Simulation summary

monoclinic Ni3Co2 in C2/c, no. 15 | DFT (PBEsol) | bulk modulus: 237 GPa
monoclinic Cs2PtIClBr2 in Pm, no. 6 | PET-OMat-S (machine-learned potential) | bulk modulus: 8 GPa
monoclinic Ba3HfZr2Sb6 in C2/m, no. 12 | DFT (PBEsol) | bulk modulus: 54 GPa
hexagonal Kr in P6_3/mmc, no. 194 | HSE06+D3 | bulk modulus: 2 GPa [lab value: Kr (fcc, Fm-3m): bulk modulus = 3.5 GPa (low temperature)]
COS in R3m | r2SCAN+D3(BJ) | bulk modulus: 7 GPa
AlAu7 in P2/m | EAM (force field) | bulk modulus: 149 GPa
cubic IrPd3 in Pm-3m, no. 221 | PET-OMat-S (machine-learned potential) | bulk modulus: 191 GPa
Mo4Cr3WMn4Si4 in P-43m | SevenNet-l3i5 (machine-learned potential) | bulk modulus: 336 GPa
rhombohedral Mg4Au3Pb in R-3m, no. 166 | PET-OMAD-S (machine-learned potential) | bulk modulus: 67 GPa
rhombohedral K3TeO3F3 in R3, no. 146 | SevenNet-l3i5 (machine-learned potential) | bulk modulus: 30 GPa
tetragonal SrCu2S2 in I4/mmm, no. 139 | r2SCAN meta-GGA | bulk modulus: 77 GPa
tetragonal CaPt3B in P4mm, no. 99 | DFT (PBEsol) | bulk modulus: 178 GPa
rhombohedral PtAgSn6 in R-3, no. 148 | PET-OMat-S (machine-learned potential) | bulk modulus: 55 GPa
rhombohedral TiBi2ScO6 in R3, no. 146 | MACE-MPA-0 (machine-learned potential) (remark: doubtful: it relaxed to a cell whose proportions differ from the given one's by over 8%) | bulk modulus: 83 GPa
Cu2CaSiS3Se in Cm | DFT (PBEsol) | bulk modulus: 67 GPa
Y4Ir7Si6 in Im-3m | PET-OMAD-S (machine-learned potential) | bulk modulus: 175 GPa
MoPd3Ni in C2/c | PET-OMat-S (machine-learned potential) | bulk modulus: 197 GPa
orthorhombic Zr2NbFe2 in Immm, no. 71 | PET-OMat-S (machine-learned potential) | bulk modulus: 145 GPa
orthorhombic Cr5Co3 in Cmmm, no. 65 | DFT (PBEsol) | bulk modulus: 264 GPa
COSe in R3m, on the lattice of COS | SevenNet-l3i5+D3(BJ) (machine-learned potential) | bulk modulus: 11 GPa
tetragonal AgCuZnSiSe4 in I-4, no. 82 | PET-OMAD-S (machine-learned potential) | bulk modulus: 66 GPa
hexagonal YScCO in P6_3mc, no. 186 | SevenNet-l3i5 (machine-learned potential) | bulk modulus: 121 GPa
WTa2Si2C5 in R3m | PET-OMAD-S (machine-learned potential) | bulk modulus: 216 GPa
hexagonal MoGe2 in P6_222, no. 180 | PET-OMAD-S (machine-learned potential) | bulk modulus: 173 GPa
monoclinic SnGeSSe3 in P2_1/m, no. 11 | MACE-MPA-0+D3(BJ) (machine-learned potential) | bulk modulus: 32 GPa
tetragonal Fe2CoB2 in P4/mbm, no. 127 | DFT (PBEsol) | bulk modulus: 270 GPa
hexagonal Y3PdNiCuAl3 in P-6, no. 174 | DFT (PBEsol) | bulk modulus: 97 GPa
triclinic SrCdGe2As4 in P1, no. 1 | PET-OMat-S (machine-learned potential) | bulk modulus: 38 GPa
triclinic Pb3HgTe4 in P1, no. 1, P1 ordered phase, 46% dissimilar pairs | PET-OMat-S (machine-learned potential) | bulk modulus: 22 GPa
tetragonal CsRbK2Ca4Bi4 in I4mm, no. 107 | SevenNet-l3i5 (machine-learned potential) | bulk modulus: 15 GPa
tetragonal Co4AgTi5 in P4/mmm, no. 123 | EAM (force field) (remark: doubtful: it relaxed to a cell whose proportions differ from the given one's by over 8%) | bulk modulus: 129 GPa
cubic Sc3Sn in Pm-3m, no. 221 | r2SCAN meta-GGA | bulk modulus: 67 GPa